DFT (r2SCAN) gives an O atom (neighbours Zn at 1.86 Å (which has 3 O), In at 2.04 Å (5 O), In at 2.10 Å (5 O); 3.3 Å from the defect) at an O vacancy (charge +2; the missing O was bonded to 2 In and 1 Ga; nearest metals In at 2.3 Å, Ga at 2.9 Å, In at 3.0 Å, Ga at 3.7 Å and Ga at 3.8 Å) in amorphous form of InGaZnO<sub>4</sub> (remark: not checked against measurements; a learned potential made the glass; without the cell's charged background, about 0.2 eV higher per unit of positive charge; with the core hole its sign may differ) an initial-state O 1s core-level shift (CLS) from the mean O binding energy in the defect-free film of 0.03 eV and an initial-state O 1s core-level binding energy shift relative to the same atom in the defect-free structure of 0.65 eV.